Within HSEsol, the V_As-Mg_Ga complex in zinc-blende gallium arsenide (minimum-energy configuration at every charge state) (remark: the spin is unsure) is found to have a transition level above valence band (-1/-2) of 1.03 eV, a pressure coefficient of the transition level's height above the valence band (-1/-2) of -17 meV/GPa and a pressure coefficient of the transition level's depth below the conduction band (-1/-2) of 127 meV/GPa.
Within r2SCAN on r2SCAN+rVV10 geometries, a surface W atom (bonded to 10 W, and to In of the adsorbate; level with the adsorbate-free surface's top heavy atom; one of 3 alike) beside the adsorbed product of the step InMe3 → InMe2* + Me* on clean W(110) surface (coverage 0.88 × 10¹⁴ cm⁻²) (remark: the product may have lower forms) is found to have a Bader charge of W (ground state) of -0.04 e and a Bader charge of W (with the core hole, counting its charge) of -0.64 e.
Within HSE06, the Ta_Hf-Sc_Hf complex in monoclinic hafnium oxide (P2₁/c, monoclinic) (charge -1, spin 1/2, about C1 symmetry, nucleus: O with 1 Hf at 2.01 Å, 1 Ta at 2.02 Å and 1 Sc at 2.15 Å, 2.02 Å from the atom with the most spin) is found to have a net p spin on the atom (in its PAW sphere) of 0.004 electrons.
A surface Al atom (bonded to 3 O, and to Cl of the adsorbate; 0.2 Å below the adsorbate-free surface's top heavy atom) beside intact adsorbed SiMe3Cl on pristine surface of amorphous Al₂O₃ (coverage 0.90 × 10¹⁴ cm⁻²) was studied in HSE06 ΔSCF on r2SCAN+rVV10 geometries (remark: its lab check passed, but had no case like this; one small patch, and a learned potential made the glass; its calibration, in a metal, may not carry over; at best metastable, as a reacted form is lower), where its core-level Al 2p3/2 binding energy (from the vacuum level of the adsorbate-free surface, calibrated to one measured line) equals 79.59 eV.